Computed values

rev-vdW-DF2 predicts that the dissociation of adsorbed CH₃CCHC(C)O into adsorbed CH₃CCHCC and O on Mo(321) has a r(C···O) of the scissile bond in the transition structure of 1.90 angstrom, a rigid-slab imaginary frequency at the first-order saddle point, given as a positive number of 434 cm⁻¹, a q_ads(TS), net Bader charge of -2.57 e and an E_ZPE(TS) − E_ZPE(IS) of -0.06 eV.
rev-vdW-DF2 gives the dissociation of adsorbed CH₃C(O)O into adsorbed CH₃CO and O on Rh(111) a r(C···O) of the scissile bond in the transition structure of 1.74 angstrom, a rigid-slab imaginary frequency at the first-order saddle point, given as a positive number of 392 cm⁻¹, a q_ads(TS), net Bader charge of -0.77 e and an E_ZPE(TS) − E_ZPE(IS) of -0.07 eV.